Computed values

According to r²SCAN+rVV10, Sc2SeS2 (space group Immm) has a shear modulus μ of 39 GPa and a modulus of elasticity of 97 GPa. At the r2SCAN level, BaMn6O12 (space group C2/m, monoclinic) shows a shear modulus μ of 51 GPa and a modulus of elasticity of 138 GPa.